Computed values

Calculations on Mg5Sc (Cmmm) with r2SCAN meta-GGA yield a formation energy of -0.01 eV per atom.
Calculations on Ni12PtSb3 (P4/mmm) with r2SCAN meta-GGA yield a formation energy of -0.08 eV per atom.
With r2SCAN meta-GGA, we obtain for AuCu3Sc2 (P4mm) a formation energy of -0.41 eV per atom.
Calculations on Zr3Au2In (P4/mmm) with r2SCAN meta-GGA yield a formation energy of -0.50 eV per atom.